Calculated properties

| Formula | System | Functional | Remark | Core-level Os 4f7/2 binding-energy shift (relative to Os bonded to 10 C in gaseous OsCp2) [eV] |
|---|---|---|---|---|
| gaseous osmium tetroxide (OsO4) | Os atom (bonded to 4 O), free molecule | RPBE ΔSCF on r²SCAN+rVV10 geometries | its lab check passed, but lacked some of these elements; functionals disagree widely; less sure for a transition metal in a compound | 8.55 |